We ran r²SCAN shifted to the HSE06 gap on SrAg2RuF8 (P2/m) and found that its computed onset above band gap is 0.04 eV, its onset of direct absorption at 10 per μm is 2.45 eV, its direct absorption at 589 nm is 0.00 per μm and its efficiency of an ideal solar cell 0.5 μm thick by direct absorption is 16.3 %.
We ran DFT (r2SCAN) on NaNb2O4(AsO4) (P21/c, #14) and found that its electrons per atom (filled shells, Nb 4d) is 2.5, its band centre from the valence band top (filled shells, Nb 4d) is -3.42 eV, its electrons per atom (filled shells, As 4s) is 0.5, its band centre from the valence band top (filled shells, As 4s) is -8.57 eV, its electrons per atom (filled shells, As 4p) is 1.1 and its band centre from the valence band top (filled shells, As 4p) is -4.87 eV.
When PbInCrF6 (P-31c, #163) is calculated with r²SCAN+U shifted to the HSE06 gap, the onset of direct absorption at 1 per μm is 3.15 eV, the computed onset above band gap is 0.03 eV, the onset of direct absorption at 10 per μm is 3.50 eV, the direct absorption at 589 nm is 0.00 per μm and the efficiency of an ideal solar cell 0.5 μm thick by direct absorption is 3.0 %.
When CoNiIr (Imm2, #44) is calculated with DFT (r2SCAN), the states at the Fermi level per eV per atom of its element (Co 3d) is 0.94, the states at the Fermi level per eV per atom of its element (Ni 3d) is 0.93 and the states at the Fermi level per eV per atom of its element (Ir 5d) is 0.90.
When Ta5GaGe2 (I4/mcm) is calculated with DFT (r2SCAN), the states at Fermi level with spin-orbit coupling is 0.49 per eV per atom.
When HfRuGe2 (Pbam, #55) is calculated with DFT (r2SCAN), the volume is 16.1 Å³ per atom.
Experimentally, MoF3 (rhombohedral VF3 type, R-3c) has an ordered moment of 3 μB (for Mo, approximate, neutron diffraction). We ran r²SCAN+U on molybdenum trifluoride (MoF3) (Pm-3m, #221) and found that its largest spin moment within a sphere is 1.74 μB.
When K3Ca2SnCl9 (P-3m1, #164) is calculated with r²SCAN+rVV10, the mean Bader basin volume (K) is 25.2 Å³, the mean Bader basin volume (Ca) is 12.4 Å³, the mean Bader basin volume (Sn) is 21.4 Å³ and the mean Bader basin volume (Cl) is 36.5 Å³.